First-principles data

compound	system	theory	remark	result
SiMe3(OH) adsorbed on hydroxylated monoclinic HfO2(-111), with 2.3 terminal OH and 2.3 bridging OH per nm²	coverage 0.76 per nm², intact	ωB97M-V//r2SCAN+rVV10	not checked against measurements	E_ads (negative for stable adsorption) -1.61 eV
CH3CH(CH3)NCCH2 on Ni/Si-terminated NiSi(111)	-	RPBE//rev-vdW-DF2	the same calculation in rev-vdW-DF2 missed its lab check	adsorption energy (negative values indicate binding) -1.29 eV; formation energy w.r.t. CH4(g) + NH3(g) + H2(g) 5.49 eV
pyridine adsorbed on amorphous SiO2 with 2.1 OSiMe3 and 2.1 OH per nm²	coverage 0.69 per nm², intact	HSE06-D3//r2SCAN+rVV10	not checked against measurements; distant slab atoms move, so it may depend on the cell's size; one small patch, and a learned potential made the glass; the surface is metastable, as it has a lower form	E_ads (negative for stable adsorption) -0.82 eV
HfCl4 adsorbed on Si(111)-(1×1)-H with monolayer H termination of the top Si atoms	coverage 0.87 per nm², intact	CCSD(T)-corrected RPA+rSE//r2SCAN+rVV10	not checked against measurements	E_ads (negative for stable adsorption) -0.39 eV
Pt(PF3)4 on the hydroxylated (0001) face of alpha-phase Al2O3 bearing 15.3 bridging OH nm⁻²	coverage 0.73 per nm², intact	rev-vdW-DF2//r2SCAN+rVV10	not checked against measurements	E_ads (negative for stable adsorption) -0.58 eV
SiCl3N(C(CH3)(NCH3))(CH3) adsorbed on the Ni termination of δ-Ni2Si(100) (unit cell with b < a < c)	-	r2SCAN+rVV10//rev-vdW-DF2	the same calculation in rev-vdW-DF2 missed its lab check; a lower, chelated state may have been missed; some starts fell apart, so it may be short-lived	adsorption energy (negative values indicate binding) -1.73 eV; formation energy with respect to gaseous CH4, NH3, SiH4, HCl and H2 0.21 eV
adsorbed WCl5 on an unsupported MoS2 monolayer	coverage 0.72 per nm², intact	HSE06-D3//r2SCAN+rVV10	not checked against measurements	E_ads (negative for stable adsorption) -0.80 eV
CoCp(CO)2 adsorbed on bare amorphous InGaZnO4	coverage 0.86 per nm², intact	rev-vdW-DF2//r2SCAN+rVV10	not checked against measurements; one small patch, and a learned potential made the glass; a bond of the surface opens	E_ads (negative for stable adsorption) -1.97 eV
AlH3 adsorbed on Al/Sc-terminated Al3Sc(111)	-	optB88-vdW//rev-vdW-DF2	the same calculation in rev-vdW-DF2 missed its lab check; some starts fell apart, so it may be short-lived	adsorption energy (negative values indicate binding) -1.85 eV; formation energy with respect to solid Al and gas-phase H2 -0.65 eV
MoBr3 adsorbed on Mo(110) precovered with 5.3 I per nm²	1.12 nm² cell	rev-vdW-DF2	this method missed its lab check on clean surfaces; the layer rearranges into a higher form than its reference, and a lower one may exist	adsorption energy (negative values indicate binding) -3.99 eV
CFCOH adsorbed on Ru(0001)	-	rev-vdW-DF2	this method missed its lab check	adsorption energy (negative values indicate binding) -4.44 eV; formation energy (gas-phase reference states: H2O, CH4, HF, H2) 2.70 eV
H2 on PF3-precovered Rh(111) (3.0 PF3/nm²)	1.01 nm² cell	r2SCAN+rVV10//rev-vdW-DF2	the same calculation in rev-vdW-DF2 missed its lab check on clean surfaces; it may split as it lands; the slab's lower magnetic state isn't used	adsorption energy (negative values indicate binding) -0.65 eV; E_ads − E_ads(clean surface), positive if weaker 0.00 eV
Rh(acac)(CO)2 adsorbed on Al/Rh-terminated RhAl(110)	acac: acetylacetonate	RPBE//rev-vdW-DF2	the same calculation in rev-vdW-DF2 missed its lab check	adsorption energy (negative values indicate binding) -0.36 eV; formation energy ΔEf with respect to solid rhodium and gaseous CH4, H2O and H2 10.04 eV
hexafluoroacetylacetone (enol) adsorbed on hydroxylated hexagonal La2O3(0001), with 10.0 OH per nm²	coverage 0.83 per nm², intact	rev-vdW-DF2//r2SCAN+rVV10	not checked against measurements; one of several forms of this termination; the surface is metastable, as it has a lower form; a bond of the surface opens	E_ads (negative for stable adsorption) -1.62 eV
(1,3-cyclohexadiene)(methylcyclopentadienyl)iridium adsorbed on bare Ir(111)	coverage 0.98 per nm², intact	rev-vdW-DF2	the same calculation in r2SCAN+rVV10 missed its lab check; partly dissociated, with a bond stretched by over 18%	E_ads (negative for stable adsorption) -2.17 eV
CF3/NH-terminated TiN(111), NH filling the next N layer	coverage 1.08 per nm², intact	r2SCAN+rVV10	not checked against measurements; an idealized termination; a bond of the surface opens	E_ads (negative for stable adsorption) -2.42 eV